DFT results

At the HSE06 on r2SCAN geometries level, a Ga atom (neighbours O at 1.83, 1.84 and 1.88 Å; nearest metal Zn at 2.97 Å; 1.6 Å from the defect) with the most spin in its sphere at an O vacancy (charge +1; the missing O was bonded to 2 Ga and 1 Zn; nearest metals Ga at 1.6 Å, Zn at 1.7 Å, Ga at 2.1 Å, Zn at 3.6 Å and Zn at 3.6 Å) in non-crystalline InGaZnO₄ formed by cooling at 3 kelvin per picosecond (remark: a learned potential made the glass; this form is never the stable one in HSE06) shows a l = 0 component of the spin population in the atom's PAW augmentation sphere of 0.080 electrons, a spin-up minus spin-down p occupancy of the atom's PAW sphere of 0.108 electrons and an on-site d spin population (PAW sphere) of 0.011 electrons.